{"compound": "Li3NpTi2Se6", "space_group": "C2/m", "method": "r²SCAN", "Bader volume averaged over Li sites [Å³]": 3.9, "Bader volume averaged over Np sites [Å³]": 20.8, "Bader volume averaged over Ti sites [Å³]": 11.0, "Bader volume averaged over Se sites [Å³]": 32.8}
{"compound": "cubic AgGeSr2", "space_group": "Fm-3m", "method": "r²SCAN", "Bader volume averaged over Sr sites [Å³]": 20.4, "Bader volume averaged over Ag sites [Å³]": 33.2, "Bader volume averaged over Ge sites [Å³]": 40.1}
{"compound": "AgAuZn3", "space_group": "Pnma", "method": "r²SCAN", "Bader volume averaged over Ag sites [Å³]": 17.5, "Bader volume averaged over Au sites [Å³]": 20.0, "Bader volume averaged over Zn sites [Å³]": 13.7}
{"compound": "γ2-Al8Cr5", "method": "r²SCAN", "Bader volume averaged over Cr sites [Å³]": 15.1, "Bader volume averaged over Al sites [Å³]": 14.8}
{"compound": "hexagonal CoIn3Sc8", "space_group": "P6_3mc", "method": "r²SCAN", "Bader volume averaged over Sc sites [Å³]": 13.9, "Bader volume averaged over Co sites [Å³]": 34.0, "Bader volume averaged over In sites [Å³]": 39.8}
{"compound": "CuPdP2O7", "space_group": "C2", "method": "r2SCAN+U", "Bader volume averaged over Cu sites [Å³]": 10.4, "Bader volume averaged over Pd sites [Å³]": 17.4, "Bader volume averaged over P sites [Å³]": 2.8, "Bader volume averaged over O sites [Å³]": 14.0}
{"compound": "monoclinic GaZn3", "space_group": "P2_1/m", "method": "r²SCAN", "Bader volume averaged over Zn sites [Å³]": 15.0, "Bader volume averaged over Ga sites [Å³]": 17.4}
{"compound": "tetragonal AuCuMg2Sc2Zn2", "space_group": "P-4m2", "method": "r²SCAN", "Bader volume averaged over Sc sites [Å³]": 11.6, "Bader volume averaged over Mg sites [Å³]": 6.0, "Bader volume averaged over Cu sites [Å³]": 24.9, "Bader volume averaged over Au sites [Å³]": 31.2, "Bader volume averaged over Zn sites [Å³]": 23.5}
{"compound": "trigonal Ac6CdS14Si2", "space_group": "P3", "method": "r2SCAN+rVV10", "Bader volume averaged over Cd sites [Å³]": 16.6, "Bader volume averaged over Ac sites [Å³]": 24.0, "Bader volume averaged over Si sites [Å³]": 5.5, "Bader volume averaged over S sites [Å³]": 29.3}
{"compound": "ZnSn", "space_group": "P63/mmc", "method": "r²SCAN", "Bader volume averaged over Zn sites [Å³]": 16.6, "Bader volume averaged over Sn sites [Å³]": 27.0}
{"compound": "orthorhombic AuBaSn", "space_group": "Imm2", "method": "r²SCAN", "Bader volume averaged over Ba sites [Å³]": 27.0, "Bader volume averaged over Au sites [Å³]": 31.4, "Bader volume averaged over Sn sites [Å³]": 29.7}
{"compound": "trigonal Al2CeGe2", "space_group": "P-3m1", "method": "r²SCAN", "Bader volume averaged over Ce sites [Å³]": 22.6, "Bader volume averaged over Al sites [Å³]": 9.8, "Bader volume averaged over Ge sites [Å³]": 34.0}